Computed values

compound & space group & functional & mean free path of conduction electrons at 300 K with the r2SCAN meta-GGA [nm] \\
\hline
SrOsPH & P4/nmm & phonons alone in r²SCAN, at 300 K & 13.0 \\
LiScB2C2 & P-6m2 & phonons alone in r²SCAN, at 300 K & 15.3 \\
NiGaSb & F$\bar{4}$3m & phonons alone in r²SCAN, at 300 K & 11.2 \\
ThAu3 & P63/mmc & phonons alone in r²SCAN, at 300 K & 3.8 \\
Lu2TcAg & P4/mmm & phonons alone in r²SCAN, at 300 K & 9.5 \\
φ-AgIn$_{2}$ & I4/mcm & phonons alone in r²SCAN, at 300 K & 7.8 \\
Sc$_{2}$MgH$_{2}$ & I4/mmm & phonons alone in r²SCAN, at 300 K & 9.3 \\
Ca2Pt2Cd & Immm & phonons alone in r²SCAN, at 300 K & 14.9 \\
HfCu & P4/nmm & phonons alone in r²SCAN, at 300 K & 6.9 \\
Rh3PbSn2 & P-62m & phonons alone in r²SCAN, at 300 K & 19.9 \\
ReO$_{3}$ & P6$_{3}$22 & phonons alone in r²SCAN, at 300 K & 13.9 \\
ScSn$_{2}$ & I4$_{1}$/amd & phonons alone in r²SCAN, at 300 K & 6.3 \\